First-principles data

Crystal & Space group & Case & Theory & Remark & Result \\
\hline
TaReS4 & P-6m2 & - & revPBE & - & DOS within ~0.2 eV of E$_F$ 0.723 states/eV per atom \\
WZrSe4 & - & sheet & PBEsol & - & DOS within ~0.2 eV of E$_F$ 0.504 states/eV per atom \\
zirconium ditelluride & - & two-dimensional (2D) nanosheet, under an in-plane biaxial strain of +1.5% & PBE & - & DOS within ~0.2 eV of E$_F$ 0.302 states/eV per atom \\
FeCo$_2$Cu & P4/mmm & - & PBE & - & DOS within ~0.2 eV of E$_F$ 0.691 states/eV per atom; average band velocity magnitude at E$_F$ 3.528 10⁵ m/s; spin polarization near E$_F$ -50.21 %; largest on-site spin moment 2.682 μB \\
AgCu$_2$Ni & F$\bar{4}$3m & - & revPBE & - & DOS within ~0.2 eV of E$_F$ 0.479 states/eV per atom; average band velocity magnitude at E$_F$ 5.566 10⁵ m/s \\
Nb$_2$SeTe$_3$ & P3m1 & - & LDA & - & DOS within ~0.2 eV of E$_F$ 1.039 states/eV per atom \\
HfZn$_2$ & Fd$\bar{3}$m & lattice parameters set to HfW$_2$ values & PW91 & - & DOS within ~0.2 eV of E$_F$ 1.183 states/eV per atom \\
CaAl$_2$ & Fd$\bar{3}$m & lattice parameters set to CaPd$_2$ values & PBEsol & - & DOS within ~0.2 eV of E$_F$ 0.448 states/eV per atom \\
nickel germanide & Pm$\bar{3}$m & - & r²SCAN & - & DOS within ~0.2 eV of E$_F$ 0.461 states/eV per atom; average band velocity magnitude at E$_F$ 6.769 10⁵ m/s \\
Ba2OsAlS6 & Fm-3m & - & r²SCAN & - & DOS within ~0.2 eV of E$_F$ 0.749 states/eV per atom; G$_H$ 35.91 GPa; modulus of elasticity (Hill average) 94.21 GPa; elastic stiffness c11 125.7 GPa; elastic stiffness c12 62.29 GPa; elastic stiffness c44 39.05 GPa \\
Ru$_3$Ge & Pm$\bar{3}$m & - & r²SCAN & - & DOS within ~0.2 eV of E$_F$ 1.134 states/eV per atom; average band velocity magnitude at E$_F$ 2.871 10⁵ m/s; spin polarization near E$_F$ -6.08 % \\
Zr$_3$Nb$_3$C$_4$ & P3m1 & under 5 GPa pressure & LDA & - & DOS within ~0.2 eV of E$_F$ 0.518 states/eV per atom \\
cubic ReO3 & Pm-3m & at 5 GPa & PBEsol & doubtful & DOS within ~0.2 eV of E$_F$ 0.217 states/eV per atom \\
MnRuCo$_2$Ge$_2$ & P$\bar{3}$m1 & - & revPBE & - & DOS within ~0.2 eV of E$_F$ 0.438 states/eV per atom; spin polarization near E$_F$ 68.79 %; largest on-site spin moment 3.146 μB \\
TaWCN & Pmm2 & - & rev-vdW-DF2 & - & DOS within ~0.2 eV of E$_F$ 0.087 states/eV per atom \\
CuSbF$_4$ & Cmmm & under 12 GPa pressure & PBE & doubtful & DOS within ~0.2 eV of E$_F$ 0.456 states/eV per atom \\